DFT results

Compound, Symmetry, Method, Calculated band gap [eV]
Na2O3Pd, C2/m, HSE06, 2.63